Calculated properties

- α-alumina in R$\bar{3}$c, silicon-silicon pair (Si$_\text{Al}$–Si$_\text{Al}$), charge +1, spin 1/2, about C1 symmetry, nucleus: O with 1 Si at 1.73 Å and 3 Al at 1.89 to 2.10 Å, 1.73 Å from the atom with the most spin: r²SCAN on HSE06 geometries (remark: this charge is never the stable one; in a test radical the isotropic part was over 25% off the all-electron value) isotropic ¹⁷O hyperfine coupling a -114 MHz, axial ¹⁷O hyperfine coupling b (A∥ = a + 2b) -9.04 MHz
- monoclinic hafnium oxide in P2$_1$/c, copper-aluminum pair (Cu$_\text{i}$–Al$_\text{Hf}$), charge -1, spin 1/2, about C1 symmetry, nucleus: O with 1 Al at 1.89 Å, 1 Cu at 1.95 Å and 2 Hf at 2.12 to 2.16 Å, 1.95 Å from the atom with the most spin: HSE06 (remark: this charge is never the stable one) isotropic ¹⁷O hyperfine coupling a -23.3 MHz, axial ¹⁷O hyperfine coupling b (A∥ = a + 2b) -10.4 MHz, net spin on the atom (in its Voronoi cell) 0.063 electrons, net s spin on the atom (in its PAW sphere) 0.003 electrons, net p spin on the atom (in its PAW sphere) 0.047 electrons